Simulation summary

| compound | symmetry | case | method | remark | result |
|---|---|---|---|---|---|
| zircon-type ZrSiO4 | - | nearest-neighbor P(Si)–V(Si) pair, charge 0, spin 1/2, about Cs symmetry, nucleus: P with 4 O at 1.53 to 1.55 Å, part of the defect, 3.4 Å from the atom with the most spin | r2SCAN on HSE06 geometries | - | N↑ − N↓ in the atom's Voronoi cell 0.000 electrons |
| monoclinic HfO2 | P2_1/c | nearest-neighbor S(O)–F(i) pair, charge 0, spin 1/2, on the O site with 3 Hf at a mean 2.08 Å, about C1 symmetry, nucleus: Hf with 6 O at 2.12 to 2.31 Å, 1 F at 2.24 Å and 1 S at 2.45 Å, 2.45 Å from the atom with the most spin | PBEsol on HSE06 geometries | this charge is never the stable one | N↑ − N↓ in the atom's Voronoi cell 0.018 electrons |
| hexagonal La2O3 | P-3m1 | Ti on La's site, charge 0, spin 1/2, about Cs symmetry, nucleus: La with 7 O at 2.34 to 2.77 Å, 3.44 Å from the atom with the most spin | PBEsol on HSE06 geometries | - | N↑ − N↓ in the atom's Voronoi cell 0.023 electrons |
| 4H-SiC | P6_3mc | point defect Au(Si), 4H polytype, charge -2, spin 1/2, on the hexagonal site of Si, about Cs symmetry, nucleus: Si with 4 C at 1.80 to 1.90 Å, 3.12 Å from the atom with the most spin, mean of 2 alike | DD-PBE0 on HSE06 geometries | - | N↑ − N↓ in the atom's Voronoi cell 0.005 electrons |
| hafnon (HfSiO4) | - | nearest-neighbor Si(Hf)–V(Hf) pair, charge -1, spin 1/2, about C1 symmetry, nucleus: Si with 4 O at 1.61 to 1.70 Å, 1.7 Å from the atom with the most spin | HSE06 | - | N↑ − N↓ in the atom's Voronoi cell -0.005 electrons; s-orbital spin population in the atom's PAW sphere -0.004 electrons; spin-up minus spin-down p occupation in the atom's PAW sphere -0.009 electrons; d contribution to the site's PAW-sphere spin magnetisation 0.002 electrons |
| β-Si3N4 | - | nearest-neighbor C(Si)–Hf(Si) pair, charge -3, spin 1/2, about C1 symmetry, nucleus: Hf with 5 N at 2.03 to 2.32 Å, part of the defect, 3.17 Å from the atom with the most spin | DD-PBE0 on HSE06 geometries | - | N↑ − N↓ in the atom's Voronoi cell 0.064 electrons |
| monoclinic ZrO2 | - | nearest-neighbor Cl(O)–Ta(Zr) pair, charge -1, spin 1/2, on the O site with 3 Zr at a mean 2.09 Å, about C1 symmetry, nucleus: Zr with 6 O at 2.03 to 2.26 Å and 1 Cl at 2.60 Å, 3.64 Å from the atom with the most spin | DD-PBE0 on HSE06 geometries | this charge is never the stable one | N↑ − N↓ in the atom's Voronoi cell 0.004 electrons |
| wurtzite GaN | - | nearest-neighbor As(N)–Be(Ga) pair, charge 0, spin 1/2, about Cs symmetry, nucleus: Ga with 4 N at 1.94 to 1.95 Å, 4.77 Å from the atom with the most spin, mean of 2 alike | DD-PBE0 on HSE06 geometries | - | N↑ − N↓ in the atom's Voronoi cell 0.008 electrons |
| ordered Hf0.5Zr0.5O2 | Pc | nearest-neighbor Sc(Hf)–Ta(Hf) pair, polar orthorhombic phase, Hf and Zr in alternate (001) planes, charge +1, spin 1/2, about C1 symmetry, nucleus: Sc with 7 O at 2.11 to 2.42 Å, part of the defect, 2.16 Å from the atom with the most spin | HSE06 | - | N↑ − N↓ in the atom's Voronoi cell -0.010 electrons; s-orbital spin population in the atom's PAW sphere -0.001 electrons; spin-up minus spin-down p occupation in the atom's PAW sphere -0.002 electrons; d contribution to the site's PAW-sphere spin magnetisation -0.010 electrons |
| diamond cubic Si | Fd-3m | nearest-neighbor In(Si)–Cr(i) pair, charge +1, spin 2, about Cs symmetry, nucleus: Si with 4 Si at 2.32 to 2.36 Å, 4.84 Å from the atom with the most spin, mean of 2 alike | HSE06 | - | N↑ − N↓ in the atom's Voronoi cell 0.005 electrons; s-orbital spin population in the atom's PAW sphere 0.002 electrons; spin-up minus spin-down p occupation in the atom's PAW sphere -0.002 electrons; d contribution to the site's PAW-sphere spin magnetisation 0.001 electrons |
| sinoite (Si2N2O) | - | nearest-neighbor C(N)–P(Si) pair, charge +1, spin 1/2, about C1 symmetry, nucleus: Si with 1 O at 1.69 Å and 3 N at 1.71 Å, 4.29 Å from the atom with the most spin | HSE06 | - | N↑ − N↓ in the atom's Voronoi cell 0.002 electrons; spin-up minus spin-down p occupation in the atom's PAW sphere 0.001 electrons; d contribution to the site's PAW-sphere spin magnetisation 0.001 electrons |
| diamond (C) | - | point defect Au(C), charge +2, spin 1/2, about C3v symmetry, nucleus: C with 4 C at 1.52 to 1.54 Å, 5.46 Å from the atom with the most spin, mean of 3 alike | r2SCAN on HSE06 geometries | - | N↑ − N↓ in the atom's Voronoi cell 0.010 electrons |
| monoclinic Ga2O3 | - | nearest-neighbor Zn(Ga)–H(i) pair, charge +1, spin 1/2, on the Ga site with 4 O at a mean 1.84 Å, about C1 symmetry, nucleus: Ga with 6 O at 1.92 to 2.06 Å, 2.04 Å from the atom with the most spin | HSE06 | - | N↑ − N↓ in the atom's Voronoi cell -0.006 electrons; s-orbital spin population in the atom's PAW sphere -0.003 electrons; spin-up minus spin-down p occupation in the atom's PAW sphere -0.005 electrons |
| cubic GaP | - | nearest-neighbor N(P)–V(P) pair, charge 0, spin 1/2, about C1 symmetry, nucleus: P with 4 Ga at 2.35 to 2.38 Å, 6.16 Å from the atom with the most spin | DD-PBE0 on HSE06 geometries | this charge is never the stable one | N↑ − N↓ in the atom's Voronoi cell 0.024 electrons |
| zinc-blende Si0.5Ge0.5 | F-43m | point defect Au(Si), an ordered alloy, charge 0, spin 1/2, about Cs symmetry, nucleus: Si with 4 Ge at 2.38 to 2.41 Å, 2.38 Å from the atom with the most spin, mean of 2 alike | DD-PBE0 on HSE06 geometries | not the lowest state that a search found; the ground state is unsure; sensitive to the k-mesh | N↑ − N↓ in the atom's Voronoi cell 0.038 electrons |
| cubic GaAs | - | nearest-neighbor Sn(Ga)–H(i) pair, charge +1, spin 1/2, about C3v symmetry, nucleus: Ga with 4 As at 2.44 to 2.48 Å and 1 H at 2.74 Å, 4.1 Å from the atom with the most spin, mean of 3 alike | PBEsol on HSE06 geometries | this charge is never the stable one | N↑ − N↓ in the atom's Voronoi cell 0.010 electrons |